NbTa4Mo (C2/m, no. 12)
functional: HSE
B0: 209 GPa

CaPdAlGe (R3m, no. 160)
functional: r²SCAN
formation energy per atom: -0.66 eV/atom

WCoCu (I4mm, no. 107)
functional: AM05
volume per atom: 12.3 Å^3/atom

Cs2CaZn2S4 (C2/m), -1% uniaxial strain along [010]
functional: r²SCAN
energy relative to the unstrained structure: 0.520 meV per atom
axial stress under uniaxial loading (tensile positive): -0.629 GPa